Simulation summary

ordered ScTe$_{0.5}$Se$_{0.5}$ (R3m, No. 160) | PBEsol | bulk modulus B 82 GPa
CaSO$_2$ (Aea2, No. 41) | HSE06 | effective mass of electrons 2.20 mₑ